Simulation summary

TaNb2MoCo2 (Fmm2) by HSE06 => cell volume per atom 14.8 Å3/atom
Y2SiSe (R-3m) by r2SCAN-L => cell volume per atom 24.7 Å3/atom
As1 B1 Si2 (I-42d) by r2SCAN0 => cell volume per atom 16.0 Å3/atom
ordered AlAs0.8Sb0.2 (R3m) by HISS => cell volume per atom 23.9 Å3/atom